Computed values

- scandium indium nitride (ScInN2) in Pmc21, (010) surface, film thickness 12.2 Å: DFT (r2SCAN) surface energy γ 1.4 J m-2
- Ca2NI in P63/mmc, substitutional La impurity at the Ca site, 1 in every 16 substituted: DFT-PBEsol (remark: doubtful) cell spin magnetic moment 0.333 Bohr magnetons, maximum local spin moment 0.025 Bohr magnetons
- InGa2BP4 in Pm: hybrid DFT (HSE06) V/N 19 Å3/atom
- titanium manganese cobalt germanide (TiMnCoGe) in F-43m: SevenNet-0 (machine-learned potential) longitudinal wave velocity of the polycrystalline aggregate 5.225 km/s, isotropic aggregate VS 2.146 km/s, elastic Debye temperature θD 310.8 K
- rock-salt TaC in Fm-3m, Bi substituting for Ta, 1 in 27: DFT (r2SCAN) substitutional energy 7.5 eV
- CaTi2O4 in Cmcm, Se substituting for O (next to 2 Ca and 3 Ti), 1 in 24: hybrid DFT (HSE06) electronic DOS in a window of about ±0.4 eV centered on the Fermi energy 0.036 states/eV per atom
- SrB2PbO6 in R-3, neutral O vacancy, 40 atoms/cell: DD-RSH-CAM (remark: doubtful) theoretical widest DOS gap near the Fermi level EF 3.823 eV
- cadmium gallium hafnium oxide (CdGa2HfO6) in P-3m1, (10-10) surface, film thickness 11.9 Å: MACE-MPA-0 (machine-learned potential) surface energy γ 0.3 J m-2
- strontium ruthenium copper oxide (Sr2RuCuO6) in I4/m, (100) surface, film thickness 7.9 Å: DFT-PBEsol net magnetic moment μ 0.1 Bohr magnetons per atom
- titanium tin oxide (Ti6Sn2O) in P-3m1, neutral O self-interstitial, 27 atoms/cell: DFT (LDA) electronic DOS in a window of about ±0.4 eV centered on the Fermi energy 0.899 states/eV per atom
- tantalum niobium carbide (TaNb2C3) in P4/nmm, (100) surface, film thickness 6.3 Å: r²SCAN+SOC theoretical bandgap energy 0.0 eV
- cobalt nickel silicide (CoNiSi) in Pnma, (110) surface, film thickness 8.8 Å: DFT-PBEsol surface energy γ 2.7 J m-2
- CsAuTe, (001) film, about 14 Å thick, with K for the outermost Cs: hybrid DFT (HSE06) theoretical bandgap energy 1.8 eV
- Ca-Cu-Al compound CaCu2Al in R-3m: PET-OMat-S (machine-learned potential) G_VRH 32.21 GPa, aggregate Young's modulus Y (VRH) 81.19 GPa, elastic tensor component C11 149.4 GPa, elastic tensor component C12 49.21 GPa, elastic tensor component C13 17.13 GPa, elastic tensor component C33 78.71 GPa
- SrGeN2 in P21/c, (001) surface, film thickness 7.9 Å: hybrid DFT (HSE06) theoretical bandgap energy 2.3 eV
- titanium sulfide (Ti3S) in Cmcm: PET-MAD-S 1.6 (machine-learned potential) bulk elastic modulus 139 GPa
- YTiNO2 in I212121, neutral N vacancy, 40 atoms/cell: DFT (LDA) theoretical widest DOS gap near the Fermi level EF 1.003 eV, theoretical gap between the highest occupied and lowest unoccupied levels 0.000 eV
- InVO4-V, substitutional Hf impurity at the vanadium site, 1 in every 4 substituted: PBEsol+U cell spin magnetic moment 1 Bohr magnetons, maximum local spin moment 0.402 Bohr magnetons
- Ta3NbW2C3 in P3m1: DFT (r2SCAN) lattice parameter a 3.101 Å, lattice constant c 14.49 Å
- calcium ruthenium oxide (CaRuO3), (001)-oriented film, about 8 Å thick, with sulfur in place of the outermost oxygen: PBEsol+DMFT highest long-lived on-site d-electron moment in the paramagnetic (PM) phase 0.752 Bohr magnetons, largest unscreened (instantaneous) d-shell local moment 1.642 Bohr magnetons, quasiparticle mass enhancement 1/Z 1.666
- Sc-Cu-Sn compound Sc3Cu4Sn2 in P31m, neutral Cu vacancy (6-fold site), 27-atom supercell, elemental reference states: hybrid DFT (HSE06) (remark: doubtful: it includes the strain energy of another functional's geometry) E_f 1.5 eV
- niobium gallium selenide (NbGa11Se18) in P1: PBEsol0 theoretical widest DOS gap near the Fermi level EF 2.024 eV, theoretical gap between the highest occupied and lowest unoccupied levels 2.024 eV, maximum local spin moment 1.270 Bohr magnetons
- Rb2Hg3Sn2S8 in P-1: HISS+SOC electron effective mass 0.34 m0
- YAlGe2O7 in C2, neutral Ge vacancy, 33-atom supercell, elemental reference states: DFT-PBEsol E_f 11.2 eV